hexagonal AgCu2Co [#187] by RPBE (remark: doubtful: it includes the strain energy of another functional's geometry) => formation energy 0.27 eV/atom
monoclinic Ti4V3N7 [#12] by r²SCAN => formation energy -1.65 eV/atom
monoclinic ScLuAl2O6 [#14] by rVV10 (remark: doubtful: it includes the strain energy of another functional's geometry) => formation energy -3.30 eV/atom
tetragonal MgCdGe2O4 [#99] by LDA (remark: doubtful: it includes the strain energy of another functional's geometry) => formation energy -1.38 eV/atom